When SnGe3Si2N8 in Pm (-0.5% uniaxial deformation along [100]) is calculated with DFT-PBEsol, the lattice parameter along the a axis is 7.868 Å, the b-axis length is 3.075 Å, the c is 8.039 Å, the D_calc is 4.908 g/cm^3, the mean nearest-neighbour distance is 1.798 Å and the smallest first-neighbour distance of silicon is 1.703 Å.
When hcp ruthenium (at 16 gigapascals) is calculated with DFT-PBEsol, the lattice parameter along the a axis is 2.654 Å, the c is 4.189 Å, the D_calc is 13.14 g/cm^3, the mean nearest-neighbour distance is 2.595 Å, the smallest first-neighbour distance of ruthenium is 2.595 Å and the largest Ru–ligand distance in the first coordination shell is 2.654 Å. When Ru (hcp, P63/mmc) at ambient pressure is measured, a = 2.704, c = 4.282 Å (298 K) and the density is 12.3 g/cm³ (293 K).